DFT-PBEsol run on VMoP2 (space group Pmc21) finished: formation energy = -0.81 eV per atom
OFR2 run on intermetallic Hf2MoPd (space group #225) finished: formation energy = -0.42 eV per atom
DFT-r2SCAN run on Y3SiC (space group Pm-3m) finished: formation energy = -0.62 eV per atom
vdW-DF-C09 run on AgInSeTe (space group #160) finished: formation energy = -0.20 eV per atom
DFT-HSE06 run on Ba2SrInN (space group P4/mmm) (remark: doubtful: it includes the strain energy of another functional's geometry) finished: formation energy = -0.36 eV per atom
r2SCAN+rVV10 run on MgScCu (space group I4mm) finished: formation energy = -0.12 eV per atom
PET-OMat-S (machine-learned potential) run on vanadium iridium silicide (VIrSi) (space group #216) finished: formation energy = -0.60 eV per atom
SOGGA run on LuSeF (space group P-6m2) (remark: doubtful: it includes the strain energy of another functional's geometry) finished: formation energy = -2.72 eV per atom
DFT-PBEsol run on tantalum titanium carbide (TaTiC) (space group #157) finished: formation energy = -0.63 eV per atom
MS0 run on intermetallic MnIrPtAl (space group #216) finished: formation energy = -0.75 eV per atom
DFT (LDA) run on ordered Na0.5Li1.5S (space group #115) finished: formation energy = -1.33 eV per atom
r2SCAN+SOC run on intermetallic Ba3Y (space group #65) finished: formation energy = 0.18 eV per atom
PET-MAD-S 1.6 (machine-learned potential) run on ordered Ba0.75Ca0.25 (space group #123) finished: formation energy = 0.02 eV per atom
DFT-PBEsol run on Mg2VO3 (space group Immm) finished: formation energy = -2.39 eV per atom
DFT-r2SCAN run on intermetallic ScZn2Ga (space group #123) finished: formation energy = -0.41 eV per atom
r2SCAN+SOC run on ordered Cd0.6Hg0.4Se0.2Te0.8 (space group #160) (remark: doubtful: it includes the strain energy of another functional's geometry) finished: formation energy = -0.45 eV per atom
AM05 run on intermetallic YCu2Ga3 (space group #191) finished: formation energy = -0.43 eV per atom
SCAN run on ordered Ba0.5Sr0.5PbO3 (space group #121) (remark: doubtful: it includes the strain energy of another functional's geometry) finished: formation energy = -1.91 eV per atom
DFT-r2SCAN run on intermetallic TaTiW8 (space group #2) finished: formation energy = -0.06 eV per atom
DFT-r2SCAN run on Mg3InN (space group Pm-3m) finished: formation energy = -0.45 eV per atom
DFT-r2SCAN run on ZrInAl2 (space group I-4m2) finished: formation energy = -0.41 eV per atom
MACE-MPA-0 (machine-learned potential) run on Ag2SI4 (space group #87) (remark: doubtful: it relaxed to a cell whose proportions differ from the given one's by over 8%) finished: formation energy = -0.16 eV per atom
RPA@r2SCAN run on cobalt palladium arsenide (CoPdAs) (space group #216) finished: formation energy = -0.12 eV per atom
r2SCAN+D3(BJ) run on Zn6SeTe5 (space group #146) (remark: doubtful: it includes the strain energy of another functional's geometry) finished: formation energy = -0.56 eV per atom